Computed values

Task: estimate the r²SCAN+rVV10 result for a freestanding (001)-oriented tetragonal HfO₂ (P42/nmc) thin film with a thickness of 6 cation layers (indices for (a, b, c) = (3.6, 3.6, 5.2) Å, 2 HCl(ads) per 25 Å² on each side) (remark: not checked against measurements).
Answer: cation layer 1–2 spacing (surface layer = 1, avg. of both sides) 2.546 Å, cation layer 2–3 spacing (surface layer = 1, avg. of both sides) 2.581 Å and cation layer 3–4 spacing (surface layer = 1, avg. of both sides) 2.580 Å

Task: estimate the r²SCAN+rVV10 result for a free-standing (-101) film of 5 cation layers cut from monoclinic (P21/c) ZrO2 (bare) (remark: not checked against measurements).
Answer: cation layer 1–2 spacing (surface layer = 1, avg. of both sides) 1.723 Å and cation layer 2–3 spacing (surface layer = 1, avg. of both sides) 1.919 Å

Q: What does r²SCAN+rVV10 give for a free-standing Hf₀.₅Zr₀.₅O₂ slab (parent phase: monoclinic P21/c, orientation: (011), cation layers: 8) (38 Å² in-plane cell with alternate Hf and Zr layers, 3 O replaced by 3 × 2 F at each of the two surfaces) (remark: not checked against measurements)?
A: The interlayer spacing between cation layers 1 and 2 (numbered from the surface with the higher vacuum level) is 1.728 Å, the interlayer spacing between cation layers 2 and 3 (numbered from the surface with the higher vacuum level) is 2.067 Å, the interlayer spacing between cation layers 3 and 4 (numbered from the surface with the higher vacuum level) is 1.552 Å, the interlayer spacing between cation layers 4 and 5 (numbered from the surface with the higher vacuum level) is 2.127 Å, the interlayer spacing between cation layers 5 and 6 (numbered from the surface with the higher vacuum level) is 1.551 Å and the interlayer spacing between cation layers 6 and 7 (numbered from the surface with the higher vacuum level) is 2.070 Å.